[rVV10] LiH3O2 (C2/m), P replacing O (3-fold site), substitution level 1/16: calculated widest gap near the Fermi level = 2.170 eV, calculated gap between filled and empty levels = 0.718 eV
[DFT (PBEsol)] TiRu3O8 (P2/m), neutral Ru vacancy (site 1 of 2), 48-atom cell: density of states within about 0.4 eV of the Fermi level = 0.561 states/eV per atom
[HSE06 hybrid DFT] SrReF6 (Fm-3m), (001) face, film thickness 13.0 Å: ionization energy = 6.7 eV
[PBEsol+SOC] UCu2Ge2 (I4/mmm), (100) surface, 7.9 Å film: density of states within about 0.2 eV of the Fermi level = 1.563 states/eV per atom, largest spin moment on one atom = 2.320 μB, largest orbital moment on one atom, in size = 3.240 μB
[DFT (PBEsol)] ordered Ta0.5Nb0.5Co (P21/m): density of states within about 0.2 eV of the Fermi level = 0.615 states/eV per atom
[r2SCAN meta-GGA] Fe4Pt3Pd2 (C2/m), (001) surface, 15.3 Å film: density of states within about 0.2 eV of the Fermi level = 0.668 states/eV per atom, spin polarisation near the Fermi level = -59.61 %, largest spin moment on one atom = 3.480 μB
[r2SCAN meta-GGA] Co2PtCu2 (C2/m), Mn replacing Cu, substitution level 1/14 (remark: doubtful: the cells may differ in a second way, such as a distortion that only some of them made, so their differences needn't come from the stated change): density of states within about 0.4 eV of the Fermi level = 0.659 states/eV per atom, spin polarisation near the Fermi level = -52.50 %, net spin moment of the cell = 31.58 μB, largest spin moment on one atom = 3.797 μB
[r2SCAN meta-GGA] hR24-WB3 (R-3m), (10-10) surface, 7.5 Å film: work function = 5.5 eV